With r2SCAN, we obtain for a single Mo impurity atom in glassy SiOₓ with x = 1.5 (charge state q = 0, arithmetic mean over cells) (remark: not checked against measurements; the glass is a bond-switching model; an electronic state is unsure) an Em (10 Å, from lowest-energy site) of 3.95 eV.

With r²SCAN molecular dynamics, we obtain for the recoil ejection of SiCl from the surface of Cl-modified (100) Si (2×1 reconstruction, starting termination of one H per dimer atom, 3.4 Cl-for-H substitutions per nm²) (single 10.13 eV recoil event, entire SiCl fragment knocked perpendicularly away from the surface, initially held by 3 Si–Si bonds with its Si atom 1.96 Å lower than the highest atom, lateral cell area 1.18 nm², 0 K) a Δz of SiCl at 111.6 fs of 3.53 Å and a Δz of SiCl at 140.2 fs of 4.00 Å.

With LAK on r²SCAN geometries, we obtain for an O atom (bonded to 2 In and 2 Ga; 3.04 Å from the defect) at interstitial H (charge +1; as a hydroxyl; nearest metals In at 2.6 Å, Zn at 2.7 Å, In at 2.7 Å, Ga at 2.7 Å and In at 2.8 Å) in amorphous 3:1:1 indium-gallium-zinc oxide (remark: such values missed their lab check; a learned potential made the glass) an oxygen-17 quadrupolar coupling C_Q of -2.18 MHz.

With RPBE, we obtain for Al substituting for Sc at the asymmetric 35.4° grain boundary (1 -4 1)/(-11 -4 5) (Σ27) in L12 Al3Sc (most favorable arrangement found at an antisite density of 0.94 nm⁻²) (remark: not checked against measurements) a ⟨E_seg⟩ per antisite atom (bulk Al₃Sc substitutional reference, negative if bound) of -1.53 eV.